DFT results

When MgI2·2H2O (C2/m) is calculated with r2SCAN+rVV10, the field gradient Vzz (Mg) is -3.07 ×10²¹ V/m², the field gradient's asymmetry (Mg) is 0.09, the quadrupole coupling size (Mg) is 14.8 MHz, the highest NQR line (Mg) is 4.42 MHz, the field gradient Vzz (O) is -15.8 ×10²¹ V/m² and the field gradient's asymmetry (O) is 0.64.
When Ni5Lu (P6/mmm) is calculated with r²SCAN, the field gradient Vzz (Lu) is 17.1 ×10²¹ V/m², the field gradient's asymmetry (Lu) is 0.00, the quadrupole coupling size (Lu) is 1442 MHz and the highest NQR line (Lu) is 309 MHz.